Computed values

[r2SCAN + SOC] ordered CsI0.5Br0.5 (space group #166): r2SCAN Eg w/ SOC = 4.26 eV
[r2SCAN] NiPt (space group #8): mean Bader charge on nickel atoms = 0.37 e, mean Bader charge on platinum atoms = -0.37 e
[r2SCAN+rVV10] C22H32N6O6 (space group #2): N 2p electron count per atom (filled states) = 3.7, centroid of the occupied N 2p PDOS (E_VBM = 0) = -4.65 eV
[r2SCAN] RhCu2Zn3 (space group #65): electronic density of states at the Fermi level N(EF) = 0.33 per eV per atom
[r2SCAN] Ca4Zn3 (space group #166): electronic density of states at the Fermi level N(EF) = 0.52 per eV per atom
[r2SCAN+rVV10] HfTe2S6 (space group C2/m): hole effective mass at 6° from the normal to the ab plane = 0.20 mₑ, hole effective mass along [010] = 0.95 mₑ, effective hole mass along a direction 6° from the a axis = 4.9 mₑ
[r2SCAN] PbCuAs2O7 (space group #14): formation energy = -1.29 eV/atom
[r2SCAN+rVV10] La4CuTe3 (space group #65) (remark: metallic, and in good metals electrons carry most of the heat): B/G = 2.24, compressional wave velocity = 3.77 km/s, transverse sound velocity = 2.00 km/s, mean sound velocity vm = 2.23 km/s, characteristic Debye temperature Θ = 208 K, κ_min = 0.42 W m⁻¹ K⁻¹
[r2SCAN+rVV10] BaLaAgTe2Se (space group Cmcm): Se-site Vzz = 11.2 ×10²¹ V/m², selenium electric field gradient (EFG) asymmetry parameter = 0.98
[HSE06] LaNpO4(OH)2 (space group P-1): calculated min. direct gap = 3.30 eV, calculated band gap with SOC = 2.93 eV, calculated minimum direct band gap with spin-orbit coupling = 3.02 eV
[r2SCAN] WMo2Cr (space group P4mm): DOS(EF) (with SOC) = 0.46 per eV per atom
[r2SCAN] monoclinic Y2O3: Y 4d electron count per atom (filled states) = 1.2, centroid of the occupied Y 4d PDOS (E_VBM = 0) = -2.09 eV, O 2p electron count per atom (filled states) = 4.9, centroid of the occupied O 2p PDOS (E_VBM = 0) = -1.50 eV
[r2SCAN] WNi6Zn (space group #123): 11 component of the elastic stiffness tensor in Voigt notation = 331 GPa, 12 component of the elastic stiffness tensor in Voigt notation = 178 GPa, 13 component of the elastic stiffness tensor in Voigt notation = 180 GPa, 33 component of the elastic stiffness tensor in Voigt notation = 311 GPa, 44 component of the elastic stiffness tensor in Voigt notation = 147 GPa, 66 component of the elastic stiffness tensor in Voigt notation = 147 GPa
[r2SCAN] CrMnRu4 (space group #38), Ru-99 Mossbauer data: mean IS (vs. metallic Ru) = 0.04 mm/s
[r2SCAN + SOC] K2SrCuCl5 (space group Cmc21): magnitude of the valence-band spin splitting = 0.00 meV, valence-band spin-splitting strength αv = 0.09 eV Å, conduction-band spin splitting = 0.00 meV
[HSE06] RbLiScF5 (space group #15): calculated min. direct gap = 9.10 eV, calculated band gap with SOC = 9.10 eV
[r2SCAN] BaAgAl2 (space group #63): ε2^inter(0.5 eV) = 42, ε2^inter(0.75 eV) = 23, ε2^inter(1 eV) = 20, ε2^inter(1.25 eV) = 15, ε2^inter(1.5 eV) = 14, ε2^inter(2 eV) = 16
[r2SCAN] AgPbSbS3 (space group P21/c): conduction-band effective mass = 0.49 mₑ
[r2SCAN+rVV10] SrMgBiF (space group #129): B/G = 1.67, compressional wave velocity = 3.71 km/s, transverse sound velocity = 2.14 km/s, mean sound velocity vm = 2.38 km/s, characteristic Debye temperature Θ = 246 K, κ_min = 0.54 W m⁻¹ K⁻¹
[r2SCAN] CaAg3In2 (space group #12): ε2^inter(3 eV) = 9.3, ε2^inter(5 eV) = 3.9
[r2SCAN] DyNi4Si (space group #65): colour parameter L* = 82, CIE a* = 0.00, CIELAB b* = 6, chroma (C*ab) = 6
[r2SCAN] Ta5NbRu4 (space group C2/m): ε1 at 633 nm = 4.2, ε″(633 nm) = 33
[r2SCAN] CaScAlSiO6 (space group #14): hole mass 20° off the bc-plane normal = 3.2 mₑ, hole effective mass along [010] = 8.7 mₑ, hole band mass in a direction inclined at 20° to [001] = 16 mₑ
[r2SCAN+rVV10] C5H10F2N2 (space group C2/c): 11 component of the elastic stiffness tensor in Voigt notation = 15.8 GPa, 12 component of the elastic stiffness tensor in Voigt notation = 7.5 GPa, 13 component of the elastic stiffness tensor in Voigt notation = 11.3 GPa, 22 component of the elastic stiffness tensor in Voigt notation = 30.1 GPa, 23 component of the elastic stiffness tensor in Voigt notation = 4.9 GPa, 33 component of the elastic stiffness tensor in Voigt notation = 15.4 GPa